Computed values

| Crystal | Symmetry | System | Method | Remark | Bulk modulus [GPa] |
|---|---|---|---|---|---|
| CaCo2O3 | Cmmm, orthorhombic | - | MACE-MPA-0 (machine-learned potential) | doubtful: the cell is unstable against strain in DFT | 72 |
| AlLaO9Y4 | Cm, monoclinic | - | SevenNet-0 (machine-learned potential) | - | 108 |
| Mg3Co4Ga | P4/mmm | - | DFT-PBEsol | - | 116 |
| BeIn2N4Si | I-42m, tetragonal | - | DFT-r2SCAN | - | 174 |
| Ag3Nb5 | C2/m, monoclinic | - | PET-OMat-S (machine-learned potential) | - | 137 |
| NbS6Sn2 | C2/m, monoclinic | - | rVV10 | - | 37 |
| CGe14Si | P3m1, trigonal | - | PET-OMat-S (machine-learned potential) | - | 62 |
| ordered Ti1.5Zr0.5BiP | P3m1, trigonal | at the lattice parameters of Hf3ZrBi2P2 | DFT-r2SCAN | - | 72 |